crystal, space group, system, theory, result
ReAg, "Cmmm, orthorhombic", -, r2SCAN, mass density 15.32 g/cm³; mean NN distance 2.690 angstrom; unit-cell parameter a 2.773 angstrom; b-axis length 4.609 angstrom; cell parameter along the c axis 4.986 angstrom; mean bond length between the Re site and its 14 nearest neighbours 2.950 angstrom
Si3GeN4SeO, P1, P1 order with 38% unlike pairs, PBEsol, mass density 3.916 g/cm³; mean NN distance 1.773 angstrom; unit-cell parameter a 5.558 angstrom; b-axis length 7.322 angstrom; cell parameter along the c axis 7.435 angstrom